Computed values

Si0.5Ge0.5(100)-(2×1), with one H on each dimer atom versus methylated amorphous SiO2 (a model of SiOCH), with 2.8 Si-CH3 and 1.4 OH per nm², initial uptake of tricarbonyl(2,3-dimethylbutadiene)ruthenium with no inhibitor, precursor at 10 Pa by transition-state theory on r2SCAN+rVV10 (no better than guessing on published processes) (remark: this method missed its lab check on sticking probabilities; first steps on ideal surfaces, not a film's selectivity; one patch of a glass that a learned potential made; the limits are for a further step that takes 1 s or no time; the slab may have a lower form; this approach missed its lab check on selectivity; uptake on H-terminated SiGe may be too low; uptake on SiOCH may be too low) => log10[r_uptake(H-terminated SiGe)/r_uptake(SiOCH)] at 250 °C (lower bound) -2.8, log10[r_uptake(H-terminated SiGe)/r_uptake(SiOCH)] at 350 °C (lower bound) -2.3, high end of the range of log10 uptake rate ratios for H-capped SiGe over SiOCH at 250 °C -1.2, high end of the range of log10 uptake rate ratios for H-capped SiGe over SiOCH at 350 °C 0.4